First-principles data

O vacancy holding one H in amorphous In-Hf oxide (In:Hf = 5:1), averaged over sites; DD-PBE0 (remark: a learned potential made the glass; not checked against measurements); ΔE per H for filling the vacancy from H₂(g), q = 0 (empty) → +1 (filled), EF = E_CBM (negative = favorable) 0.03 eV; ΔE per H for filling the vacancy from H₂(g), q = +2 (empty) → +1 (filled), EF = E_CBM (negative = favorable) -0.41 eV